TiRhNi2 [I4/mmm, no. 139]
functional: PBEsol
energy of formation: -0.5 eV per atom

CaZrPbO5 [P-1, no. 2]
functional: BLYP
remark: doubtful: it includes the strain energy of another functional's geometry
energy of formation: -2.5 eV per atom

Cd2SiS4 [I-42m, no. 121]
functional: MACE-MPA-0+D3(BJ) (machine-learned potential)
energy of formation: -0.7 eV per atom

Ta3CN2 [P-62m, no. 189]
functional: r2SCAN
energy of formation: -1.0 eV per atom

Zr2AuGa [Cmmm, no. 65]
functional: rev-vdW-DF2
remark: doubtful: it includes the strain energy of another functional's geometry
energy of formation: -0.6 eV per atom

ZnHfN2 [I41/amd, no. 141]
functional: RPA@r2SCAN
energy of formation: -1.1 eV per atom

LuSi2TaO8 [I-4m2, no. 119]
functional: PBEsol
energy of formation: -3.0 eV per atom

ordered Ga0.25Al0.75As0.5Sb0.5 [P-4m2, no. 115]
functional: SCAN+rVV10
energy of formation: -0.3 eV per atom

BaSr2Mg2As4 [C2/m, no. 12]
functional: LDA
remark: doubtful: it includes the strain energy of another functional's geometry
energy of formation: -1.0 eV per atom

LaAgCuZn3 [P-6m2, no. 187]
functional: r2SCAN
energy of formation: -0.3 eV per atom

Pt2AgIn [P4/mmm]
functional: LDA
energy of formation: -0.3 eV per atom

AuCd2AlSe4 [I-42m, no. 121]
functional: HSE06
energy of formation: -0.7 eV per atom